Simulation summary

[r²SCAN, of the electrons alone, at long wavelengths] CaLuO4B (P2_1/m): refractive index = 1.786, birefringence = 0.061
[r²SCAN, of the electrons alone, at long wavelengths] NaAlS2O8 (P-3): refractive index = 1.555, birefringence = 0.003